DFT results

Mn₂CoSn (space group #216), substitutional chromium on the manganese site (Cr_Mn) (next to 4 Mn and 4 Sn), 1 in 16
functional: PBEsol
remark: doubtful
near-Fermi-level density of states (DOS, window half-width ≈ 0.4 eV): 0.939 states/eV per atom
spin polarisation of the electronic states near the Fermi level: 39.19 %
maximum atom-resolved spin moment: 3.009 μ_B

MnCoGa₂ (space group #139), substitutional cadmium on the gallium site (Cd_Ga), 1 in 16
functional: PBEsol
near-Fermi-level density of states (DOS, window half-width ≈ 0.4 eV): 0.698 states/eV per atom
total spin moment per cell: 0.001 μ_B
maximum atom-resolved spin moment: 2.717 μ_B

Ga₂AlN₂As (space group #156)
functional: mBEEF
near-Fermi-level density of states (DOS, window half-width ≈ 0.4 eV): 0.095 states/eV per atom

SrPt2Cd4 (space group P42/mnm), neutral Sr-on-Pt antisite, 28-atom cell
functional: r2SCAN
near-Fermi-level density of states (DOS, window half-width ≈ 0.4 eV): 0.362 states/eV per atom

Sc₅N₄ (space group #166), neutral vacancy on the nitrogen sublattice (V_N) (site 1 of 2), 36-atom cell
functional: HSE06
near-Fermi-level density of states (DOS, window half-width ≈ 0.4 eV): 0.305 states/eV per atom

Mg₁₂AuIn₃ (space group #123), substitutional lead on the indium site (Pb_In) (site 1 of 2), 1 in 6
functional: HSE06
near-Fermi-level density of states (DOS, window half-width ≈ 0.4 eV): 0.369 states/eV per atom

Zr₂TiMoC₄ (space group #12), neutral zirconium-on-titanium antisite defect (Zr_Ti), 32-atom cell
functional: HISS
near-Fermi-level density of states (DOS, window half-width ≈ 0.4 eV): 0.252 states/eV per atom

Y₈Sb₃PTe₄ (space group #166)
functional: PBEsol
near-Fermi-level density of states (DOS, window half-width ≈ 0.4 eV): 0.389 states/eV per atom

Y8Ge5S (space group I-4), neutral Y vacancy (3-fold site), 28-atom cell
functional: HSE06
near-Fermi-level density of states (DOS, window half-width ≈ 0.4 eV): 0.398 states/eV per atom

TiWCoPt (space group Pmmm)
functional: r2SCAN+SOC
near-Fermi-level density of states (DOS, window half-width ≈ 0.4 eV): 0.811 states/eV per atom

CeSi₂ (space group #141), substitutional aluminum on the silicon site (Al_Si), 1 in 20
functional: r2SCAN+SOC
near-Fermi-level density of states (DOS, window half-width ≈ 0.4 eV): 1.954 states/eV per atom

RhCu₂In (space group #119)
functional: PBEsol
near-Fermi-level density of states (DOS, window half-width ≈ 0.4 eV): 0.387 states/eV per atom

Nb5O2 (space group I4/mmm)
functional: r2SCAN+D3(BJ)
near-Fermi-level density of states (DOS, window half-width ≈ 0.4 eV): 0.561 states/eV per atom

Ti₅Ru₆Zn (space group #12)
functional: r2SCAN
near-Fermi-level density of states (DOS, window half-width ≈ 0.4 eV): 0.488 states/eV per atom

LaNi₂Al₅ (space group #71), substitutional manganese on the nickel site (Mn_Ni), 1 in 8
functional: r2SCAN+rVV10
near-Fermi-level density of states (DOS, window half-width ≈ 0.4 eV): 0.352 states/eV per atom
spin polarisation of the electronic states near the Fermi level: -7.48 %
total spin moment per cell: 2.583 μ_B
maximum atom-resolved spin moment: 2.906 μ_B

MnAl₆ (space group #63), substitutional copper on the manganese site (Cu_Mn), 1 in 4
functional: rev-vdW-DF2
near-Fermi-level density of states (DOS, window half-width ≈ 0.4 eV): 0.353 states/eV per atom

Ta₃Co₆AsP₅ (space group #157), middle pair
functional: r2SCAN+rVV10
near-Fermi-level density of states (DOS, window half-width ≈ 0.4 eV): 0.559 states/eV per atom

Pt₂AuZn₇ (space group #156), substitutional nickel on the platinum site (Ni_Pt) (8-fold site), 1 in 6
functional: optB88-vdW
near-Fermi-level density of states (DOS, window half-width ≈ 0.4 eV): 0.322 states/eV per atom

La₆Ge₂AsTe₃ (space group #2), neutral germanium self-interstitial (Geᵢ), 36-atom cell
functional: HSE06
near-Fermi-level density of states (DOS, window half-width ≈ 0.4 eV): 0.244 states/eV per atom

Fe₃O₄ (space group #141), substitutional silicon on the iron site (Si_Fe) (4-fold site), 1 in 12
functional: r2SCAN
remark: doubtful: two programs disagree under PBEsol
near-Fermi-level density of states (DOS, window half-width ≈ 0.4 eV): 0.438 states/eV per atom

Mg₃TiZn₈ (space group #156)
functional: optB88-vdW
near-Fermi-level density of states (DOS, window half-width ≈ 0.4 eV): 0.534 states/eV per atom

BaSr4InAl5 (space group P-6m2), Ga substituting for Al (3-fold site), 1 in 20
functional: HSE06
near-Fermi-level density of states (DOS, window half-width ≈ 0.4 eV): 0.501 states/eV per atom

Hf₂TiMoC₂N₂ (space group #5)
functional: PBEsol
near-Fermi-level density of states (DOS, window half-width ≈ 0.4 eV): 0.366 states/eV per atom
ΔE_mix vs. Imm2 Ti₃MoC₂N₂ and Imm2 Hf₃MoC₂N₂: 34.11 meV/atom

Sr₂Ag₂NiO₂Se₂ (space group #139), neutral strontium self-interstitial (Srᵢ), 36-atom cell
functional: BEEF-vdW
remark: doubtful
near-Fermi-level density of states (DOS, window half-width ≈ 0.4 eV): 0.264 states/eV per atom
total spin moment per cell: 1.867 μ_B

TiW (space group R3), Ta substituting for W (12-fold site), 1 in 16
functional: HSE12s
near-Fermi-level density of states (DOS, window half-width ≈ 0.4 eV): 0.654 states/eV per atom

PtPdCu₆ (space group #123), neutral palladium-on-platinum antisite defect (Pd_Pt), 32-atom cell
functional: r2SCAN
near-Fermi-level density of states (DOS, window half-width ≈ 0.4 eV): 0.374 states/eV per atom

VCr4Al (space group F-43m)
functional: MS0
near-Fermi-level density of states (DOS, window half-width ≈ 0.4 eV): 0.559 states/eV per atom

Ti₂Sn (space group #194), substitutional aluminum on the tin site (Al_Sn), 1 in 12
functional: rMS-RPBEl
remark: doubtful: the average over energy may be far from the value at the Fermi level itself, and can even change the other way
near-Fermi-level density of states (DOS, window half-width ≈ 0.4 eV): 0.858 states/eV per atom

Y₂NiN₂ (space group #139), substitutional cobalt on the nickel site (Co_Ni), 1 in 5
functional: TM
near-Fermi-level density of states (DOS, window half-width ≈ 0.4 eV): 0.308 states/eV per atom
spin polarisation of the electronic states near the Fermi level: -18.09 %
total spin moment per cell: 1.576 μ_B
maximum atom-resolved spin moment: 1.497 μ_B

MgLa3Pt2AuIn2 (space group Amm2), Ge substituting for In, 1 in 8
functional: r2SCAN
near-Fermi-level density of states (DOS, window half-width ≈ 0.4 eV): 0.594 states/eV per atom

Ti3C2Si (space group P63/mmc), Sb substituting for Si, 1 in 8
functional: r2SCAN
near-Fermi-level density of states (DOS, window half-width ≈ 0.4 eV): 0.305 states/eV per atom

MgPd₄Zn₃ (space group #123), neutral palladium-on-magnesium antisite defect (Pd_Mg), 32-atom cell
functional: HSE12s
near-Fermi-level density of states (DOS, window half-width ≈ 0.4 eV): 0.192 states/eV per atom